First-principles data

Cu1 In2 K1 O4 (P-3m1) by r2SCAN+U -> net spin moment 0.0 μB/atom
B9 Re3 Ru2 W1 (P6₃mc) by r²SCAN -> net spin moment 0.0 μB/atom
Sc2IrIn (Fm-3m) by r2SCAN+rVV10 -> net spin moment 0.0 μB/atom
Ba2 Ga1 H2 Li1 P2 S1 Sr1 (Pmm2) by SCAN -> net spin moment 0.0 μB/atom
Se2 Ti1 Tl1 (P6₃/mmc) by GGA-PBEsol -> net spin moment 0.0 μB/atom
La1 P1 Se3 (P2₁/m) by r2SCANh -> net spin moment 0.0 μB/atom
Ba4 Br6 Fe4 Hf2 O16 Pb1 Sr4 (P-4m2) by r2SCAN+U -> net spin moment 0.0 μB/atom
Cu2 Ge1 Mg1 O4 (P2/m) by GGA-PBEsol -> net spin moment 0.0 μB/atom
O5 V2 (Cc) by r2SCAN+U -> net spin moment 0.0 μB/atom
Cr1 H8 Mg2 Sr2 (R-3m) by r2SCAN+rVV10 -> net spin moment 0.0 μB/atom
Ba3 Bi6 Ca1 Mg5 (P31m) by r²SCAN -> net spin moment 0.0 μB/atom
Ba1 Co2 O8 P2 (R-3) by r2SCAN+U (remark: the magnetic order is undecided) -> net spin moment 0.5 μB/atom
La3RuN5 (P4/ncc) by r2SCAN+rVV10 -> net spin moment 0.0 μB/atom
Ba3 La1 O12 Ti4 (R32) by r²SCAN -> net spin moment 0.0 μB/atom
Ca3 I2 Sn1 (P-3m1) by r2SCAN+rVV10 -> net spin moment 0.0 μB/atom
Ag1 Au1 Ni1 O4 (P2/m) by r²SCAN -> net spin moment 0.0 μB/atom